First-principles data

O_i near the SiO₂/Si-strained Si₀.₇₅Ge₀.₂₅(001) interface, 0.1 Å deep in Si₀.₇₅Ge₀.₂₅ from interface 1, bonded to 2 Si in the 0 charge state and to 2 Si in the -2 state
functional: DFT (r2SCAN)
remark: one site in one model; shallow levels aren't counted
stable charge state q for E_F anywhere in the Si₀.₇₅Ge₀.₂₅ band gap: 0.00 e